Calculated properties

Formula & Symmetry & Method & Result \\
\hline
IrNi$_4$Ag$_3$ & P3m1 & PET-OMat-S (machine-learned potential) & bulk modulus K 152 GPa \\
Cr$_2$Ru$_5$Rh$_5$ & Pmmm & DFT (PBEsol) & density of states N(E) averaged over approximately E$_F$ ± 0.4 eV 1.126 states/eV per atom \\